When tetragonal InGaAl₂Sb₄ (I4̄2m, no. 121) is calculated with PBEsol, the bulk modulus is 51 GPa.
When orthorhombic TiMoGe₂Si₂ (F222, no. 22) is calculated with SevenNet-0 (machine-learned potential), the bulk modulus is 159 GPa.
We ran PBEsol on CsK3Tl4O4 (P1) and found that its bulk modulus is 21 GPa.
When monoclinic Au₃Cd₂ (C2/m, no. 12) is calculated with SevenNet-0 (machine-learned potential), the bulk modulus is 90 GPa.
When RuNi2Al3 (Cmmm) is calculated with PBEsol, the bulk modulus is 188 GPa.
We ran PET-OMat-S (machine-learned potential) on monoclinic Ga₃AlPSb₃ (Cm, no. 8) and found that its bulk modulus is 51 GPa.
We ran PBE on hexagonal Be₅Zr (P6/mmm, no. 191) and found that its bulk modulus is 127 GPa.
We ran revPBE+D3(BJ) on tetragonal Cd₂TeSe (P4̄m2, no. 115) and found that its bulk modulus is 47 GPa.
When monoclinic Al₃GaSb₂Bi₂ (C2, no. 5) is calculated with PET-OMat-S+D3(BJ) (machine-learned potential), the bulk modulus is 47 GPa.
When triclinic Cs₈Mg₄Sb₃AsI₄ (P1, no. 1) is calculated with PET-OMAD-S (machine-learned potential), the bulk modulus is 12 GPa.
We ran rigid-ion Morse (force field) on cubic MgZnSc₄O₈ (F4̄3m, no. 216) and found that its bulk modulus is 163 GPa.
We ran r²SCAN+D4 on monoclinic CdMgHg₂STe₃ (Pm, no. 6) and found that its bulk modulus is 44 GPa.
When trigonal Pt₂NiCuAl₅ (P3m1, no. 156) is calculated with PBEsol, the bulk modulus is 131 GPa.
We ran PBEsol on cubic TiSiO₄ (F4̄3m, no. 216) and found that its bulk modulus is 117 GPa.
When tetragonal Sr₂SnBiP₂ (P4mm, no. 99) is calculated with PET-OMat-S (machine-learned potential), the bulk modulus is 40 GPa.
When cubic Al₃GaAs₄ (Pm3̄m, no. 221) is calculated with GFN1-xTB (tight binding), the bulk modulus is 84 GPa.
We ran PBEsol on rhombohedral ScInN₂ (R3̄m, no. 166) and found that its bulk modulus is 198 GPa.
When rhombohedral Ge₅Si₇ (R3, no. 146) is calculated with GFN1-xTB (tight binding), the bulk modulus is 78 GPa.
We ran MACE-MPA-0 (machine-learned potential) on trigonal MnZnTe₂ (P3̄m1, no. 164) and found that its bulk modulus is 48 GPa.
We ran SevenNet-0 (machine-learned potential) on Zn2SeTe (P3m1) and found that its bulk modulus is 46 GPa.
We ran Stillinger-Weber (force field) on monoclinic CdHg₂ZnS₄ (Cm, no. 8) and found that its bulk modulus is 67 GPa.
We ran PET-OMat-S (machine-learned potential) on hexagonal TiCrN₂ (P6̄, no. 174) and found that its bulk modulus is 237 GPa.
When cubic Fe₃W (Fm3̄m, no. 225) is calculated with MACE-MPA-0 (machine-learned potential), the bulk modulus is 213 GPa.
We ran MACE-MPA-0 (machine-learned potential) on triclinic SiGe₃As₄O₂ (P1, no. 1) and found that its bulk modulus is 28 GPa.
We ran PBE on HfMoC (P3m1) and found that its bulk modulus is 210 GPa.
When Al5InP2As3Sb (Cm) is calculated with PET-MAD-S 1.6 (machine-learned potential), the bulk modulus is 65 GPa.
We ran PBEsol+D3 on tetragonal CdHg₄Te₅ (I4̄m2, no. 119) and found that its bulk modulus is 49 GPa.
When cubic Nb₆BiSb (Pm3̄, no. 200) is calculated with PBE, the bulk modulus is 165 GPa.
When monoclinic TaNbN₂ (Pc, no. 7) is calculated with PBE, the bulk modulus is 325 GPa.
We ran PBE on tetragonal CsPbBr₂Cl (P4/mmm, no. 123) and found that its bulk modulus is 20 GPa.
When orthorhombic AlNbO₄ (Pnc2, no. 30) is calculated with MACE-MPA-0+D3(BJ) (machine-learned potential), the bulk modulus is 181 GPa.
When orthorhombic Pb₅S₄Se (Immm, no. 71) is calculated with PET-OMAD-S (machine-learned potential), the bulk modulus is 52 GPa.